[r2SCAN+rVV10] substrate-free ZrO2 film with a thickness of 8 cation layers, cut parallel to the (101) plane of the polar Pca21 crystal, polar c axis, coverage of 4 H2O per 37 Å² on each face (remark: not checked against measurements; it may have no barrier to the lower form; only metastable): bulk-normalized polar displacement at the slab center (component along the bulk polarization) = 48 %, in-plane cation–anion polar displacement magnitude δ∥ at the film center = 0.139 Å, cation off-centering with respect to the anion sublattice in the middle of the film, toward the positive face = 0.060 Å
[r2SCAN+rVV10] (11-20) slab in vacuum with 10 cation layers cleaved from bulk wurtzite GaN (space group P6_3mc), bare slab, in-plane cell relaxed, areas from the unrelaxed cell (remark: not checked against measurements): bulk-normalized polar displacement at the slab center (component along the bulk polarization) = 100 %, in-plane cation–anion polar displacement magnitude δ∥ at the film center = 0.641 Å, magnitude of the relative cation–anion displacement along the surface normal in the middle of the slab = 0.000 Å
[r2SCAN+rVV10] (11-20) slab in vacuum with 10 cation layers cleaved from bulk wurtzite ZnO (space group P6_3mc), H2O coverage of 1 per 29 Å² on each side (remark: not checked against measurements): bulk-normalized polar displacement at the slab center (component along the bulk polarization) = 100 %, in-plane cation–anion polar displacement magnitude δ∥ at the film center = 0.623 Å, magnitude of the relative cation–anion displacement along the surface normal in the middle of the slab = 0.000 Å
[r2SCAN+rVV10] substrate-free Hf0.5Zr0.5O2 film with a thickness of 16 cation layers, cut parallel to the (101) plane of the polar Pca21 crystal, polar axis along c, alternating Hf and Zr planes, clean surfaces (remark: not checked against measurements; it may have no barrier to the lower form; only metastable): bulk-normalized polar displacement at the slab center (component along the bulk polarization) = 60 %, in-plane cation–anion polar displacement magnitude δ∥ at the film center = 0.174 Å, cation off-centering with respect to the anion sublattice in the middle of the film, toward the positive face = 0.067 Å
[r2SCAN+rVV10] substrate-free HfO2 film with a thickness of 8 cation layers, cut parallel to the (101) plane of the polar Pca21 crystal, polar axis along c, under +1.5% biaxial strain, 1 OH⁻ adsorbed on the positive surface and 1 H⁺ on the negative surface per 37 Å² cell (remark: not checked against measurements): bulk-normalized polar displacement at the slab center (component along the bulk polarization) = 102 %, in-plane cation–anion polar displacement magnitude δ∥ at the film center = 0.189 Å, cation off-centering with respect to the anion sublattice in the middle of the film, toward the positive face = 0.210 Å